Simulation summary

crystal & system & method & remark & result \\
\hline
amorphous In-Ga oxide (In:Ga = 1:5) & O atom (bonded to 3 Ga; 3.51 Å from the defect) at interstitial H (charge +1; as a hydroxyl; nearest metals Ga at 2.4 Å, Ga at 2.5 Å, Ga at 2.6 Å, Ga at 3.0 Å and Ga at 3.4 Å) & HSE06 on r2SCAN geometries & such values missed their lab check; a learned potential made the glass & nuclear quadrupole coupling constant C_Q of ¹⁷O 4.59 MHz \\
amorphous Ga-Zn mixed oxide with a molar Ga-to-Zn ratio of 5:1 & O atom (bonded to 2 Ga and 2 Zn; 3.22 Å from the defect) at an O vacancy (charge +2; the missing O was bonded to 3 Ga; nearest metals Ga at 1.6 Å, Ga at 2.2 Å, Ga at 2.6 Å, Ga at 3.3 Å and Ga at 3.4 Å) & HSE06 on r2SCAN geometries & such values missed their lab check; a learned potential made the glass; includes a lasting rearrangement of the glass & nuclear quadrupole coupling constant C_Q of ¹⁷O 2.66 MHz \\
amorphous In-Zn mixed oxide with a molar In-to-Zn ratio of 2:1 & O atom (bonded to 1 In and 2 Zn; to 2 In and 2 Zn without the defect; 3.93 Å from the defect) at an O vacancy holding one H (charge -1; as H on metal; the missing O was bonded to 4 In; nearest metals In at 2.0 Å, In at 2.2 Å, In at 2.3 Å, In at 2.6 Å and Zn at 3.5 Å) & HSE06 on r2SCAN geometries & such values missed their lab check; a learned potential made the glass; it may ionize in a larger cell; metals trap two of the electrons, and in HSE06 such forms are almost never as stable as charge +1; the sign means little, as η is near 1 & nuclear quadrupole coupling constant C_Q of ¹⁷O 3.64 MHz \\
amorphous In-Ga mixed oxide with a molar In-to-Ga ratio of 1:1 & O atom (bonded to 2 In and 1 Ga; 3.41 Å from the defect) at an O vacancy holding two H (charge 0; as two H on metals; the missing O was bonded to 3 In and 1 Ga; nearest metals In at 1.9 Å, In at 2.1 Å, Ga at 2.4 Å, In at 2.5 Å and In at 3.9 Å) & r2SCAN & such values missed their lab check; a learned potential made the glass & nuclear quadrupole coupling constant C_Q of ¹⁷O 3.30 MHz; asymmetry parameter η of the electric field gradient tensor 0.53 \\
amorphous In-Ga mixed oxide with a molar In-to-Ga ratio of 2:1 & O atom (bonded to 2 In and 1 Ga; to 3 In and 1 Ga without the defect; 3.26 Å from the defect) at an O vacancy holding one H (charge -1; as H on metal; the missing O was bonded to 4 In; nearest metals In at 2.0 Å, In at 2.2 Å, In at 2.4 Å, In at 2.6 Å and Ga at 3.4 Å) & LAK on r2SCAN geometries & such values missed their lab check; a learned potential made the glass; it may ionize in a larger cell; metals trap two of the electrons, and in HSE06 such forms are almost never as stable as charge +1; includes a lasting rearrangement of the glass & nuclear quadrupole coupling constant C_Q of ¹⁷O 4.62 MHz \\
amorphous In-Ga-Zn oxide (In:Ga:Zn = 10:1:1) & O atom (bonded to 2 In and 1 Ga; 2.51 Å from the defect) at interstitial H (charge -1; as H on metal; nearest metals In at 1.8 Å, Ga at 2.3 Å, In at 2.9 Å, In at 2.9 Å and In at 3.7 Å) & HSE06 on r2SCAN geometries & such values missed their lab check; a learned potential made the glass; usually not the lowest form at this charge & nuclear quadrupole coupling constant C_Q of ¹⁷O 5.32 MHz \\
a-Ga2O3 & O atom (bonded to 3 Ga; 3.80 Å from the defect) at interstitial H (charge -1; as a hydroxyl; nearest metals Ga at 2.4 Å, Ga at 2.5 Å, Ga at 2.7 Å, Ga at 2.9 Å and Ga at 3.2 Å) & r2SCAN & such values missed their lab check; a learned potential made the glass; metals trap two of the electrons; includes a lasting rearrangement of the glass & nuclear quadrupole coupling constant C_Q of ¹⁷O 5.11 MHz; asymmetry parameter η of the electric field gradient tensor 0.31 \\
amorphous In-Ga mixed oxide with a molar In-to-Ga ratio of 1:2 & O atom (bonded to 1 In and 3 Ga; to 1 In and 2 Ga without the defect; 2.75 Å from the defect) at an O vacancy holding one H (charge -1; as H on metal; the missing O was bonded to 3 In and 1 Ga; nearest metals Ga at 1.8 Å, In at 2.2 Å, In at 2.4 Å, In at 2.7 Å and Ga at 2.8 Å) & LAK on r2SCAN geometries & such values missed their lab check; a learned potential made the glass; metals trap two of the electrons, and in HSE06 such forms are almost never as stable as charge +1; includes a lasting rearrangement of the glass & nuclear quadrupole coupling constant C_Q of ¹⁷O 2.43 MHz \\
amorphous Ga-Zn mixed oxide with a molar Ga-to-Zn ratio of 2:1 & O atom (bonded to 2 Ga and 2 Zn; 2.95 Å from the defect) at an O vacancy holding one H (charge -1; as H on metal; the missing O was bonded to 3 Ga; nearest metals Ga at 1.2 Å, Ga at 1.8 Å, Ga at 2.8 Å, Ga at 2.9 Å and Zn at 3.5 Å) & HSE06 on r2SCAN geometries & such values missed their lab check; a learned potential made the glass; metals trap two of the electrons & nuclear quadrupole coupling constant C_Q of ¹⁷O 1.76 MHz \\
amorphous Ga-Zn mixed oxide with a molar Ga-to-Zn ratio of 1:2 & O atom (bonded to 2 Ga and 2 Zn at 1.86 to 2.40 Å), defect-free, melt-quenched sample 3 & r2SCAN & such values missed their lab check; a learned potential made the glass & nuclear quadrupole coupling constant C_Q of ¹⁷O 3.42 MHz; asymmetry parameter η of the electric field gradient tensor 0.41 \\
amorphous In-Ga mixed oxide with a molar In-to-Ga ratio of 3:1 & O atom (bonded to 4 In at 2.09 to 2.26 Å), defect-free, melt-quenched sample 5 & HSE06 on r2SCAN geometries & such values missed their lab check; a learned potential made the glass & nuclear quadrupole coupling constant C_Q of ¹⁷O -1.77 MHz \\
amorphous Ga-Zn mixed oxide with a molar Ga-to-Zn ratio of 1:5 & O atom (bonded to 1 Ga and 3 Zn at 1.87 to 2.04 Å), defect-free, melt-quenched sample 7 & HSE06 on r2SCAN geometries & such values missed their lab check; a learned potential made the glass; the sign means little, as η is near 1 & nuclear quadrupole coupling constant C_Q of ¹⁷O -1.82 MHz \\
a-In–Ga–Zn–O with cation ratio In:Ga:Zn = 3:2:1 & O atom (bonded to 3 In; 3.43 Å from the defect) at an O vacancy (charge +2; the missing O was bonded to 1 In, 2 Ga and 1 Zn; nearest metals In at 2.3 Å, Zn at 2.4 Å, Ga at 2.6 Å, Ga at 2.7 Å and Ga at 3.1 Å) & LAK on r2SCAN geometries & such values missed their lab check; a learned potential made the glass & nuclear quadrupole coupling constant C_Q of ¹⁷O 4.86 MHz \\
amorphous In-Zn oxide (In:Zn = 1:3) & O atom (bonded to 2 In and 2 Zn; 3.20 Å from the defect) at interstitial H (charge -1; as H on metal; nearest metals Zn at 1.6 Å, Zn at 1.9 Å, In at 2.2 Å, Zn at 3.0 Å and Zn at 3.1 Å) & HSE06 on r2SCAN geometries & such values missed their lab check; a learned potential made the glass; usually not the lowest form at this charge & nuclear quadrupole coupling constant C_Q of ¹⁷O 1.82 MHz \\
a-InGaZnO4 & O atom (of a hydroxyl; neighbours Ga at 1.88 Å (which has 4 O), In at 2.23 Å (6 O); H at 0.992 Å; 0.99 Å from the defect) at interstitial H (charge +1; as a hydroxyl; nearest metals Ga at 2.5 Å, Ga at 2.5 Å, In at 2.8 Å, In at 2.8 Å and Ga at 3.2 Å) & LAK on r2SCAN geometries & such values missed their lab check; a learned potential made the glass; includes a lasting rearrangement of the glass & nuclear quadrupole coupling constant C_Q of ¹⁷O 6.38 MHz; asymmetry parameter η of the electric field gradient tensor 0.58 \\
a-In–Ga–Zn–O with cation ratio In:Ga:Zn = 2:1:3 & O atom (bonded to 3 In and 1 Zn; 2.68 Å from the defect) at interstitial H (charge +1; as a hydroxyl; nearest metals Ga at 2.5 Å, In at 2.5 Å, Ga at 2.8 Å, Zn at 2.9 Å and In at 2.9 Å) & LAK on r2SCAN geometries & such values missed their lab check; a learned potential made the glass & nuclear quadrupole coupling constant C_Q of ¹⁷O 2.10 MHz \\